First-principles data

Within r²SCAN + harmonic transition-state theory, a Si dangling bond back-bonded to three N atoms near the interface of Si3N4 on the polar faces of GaN (5.1 Å into the amorphous Si3N4 from interface 2, the N face, (000-1), of GaN against Si3N4, total charge 0, reaction: among the atoms of Si-H + NH3, a step that breaks Si-H, Si-H and N-H and forms Si-H, Si-H and H-N) (remark: one path at one site in one model; a more direct path may be much lower; only H's modes are counted, with one too many at the saddle; no tunnelling; not checked against measurements) is found to have a hydrogen/deuterium rate ratio of the forward reaction at 125 °C of 1.7, a hydrogen/deuterium rate ratio of the forward reaction at 400 °C of 1.2, a hydrogen/deuterium rate ratio of the back reaction at 125 °C of 1.7 and a hydrogen/deuterium rate ratio of the back reaction at 400 °C of 1.2.